Computed values

compound & symmetry & case & method & result \\
\hline
1T-FeI2 & - & 2D form, 2 layers & LDA & electronic density of states near the Fermi level (within about 0.2 eV) 1.409 states/eV per atom; spin polarization near the Fermi level -99.75 %; largest local magnetic moment (spin contribution) 3.415 Bohr magnetons \\
Cu2Sb & P4/nmm & (001) surface, 12.3 Å film & PBEsol & electronic density of states near the Fermi level (within about 0.2 eV) 0.406 states/eV per atom \\